formula	symmetry	system	theory	remark	theoretical band gap E$_{g}$ [eV]	expt.
indium(III) arsenide(001) surface	Pa-3	film 7.5 angstroms in thickness	HSE03	doubtful: the cells may differ in a second way, such as a distortion that only some of them made, so their differences needn't come from the stated change	1.56	bulk InAs (F-43m): band gap 0.35 eV (bulk)
CaO$_{2}$Zn	R-3m	-	HSE03	-	3.70	-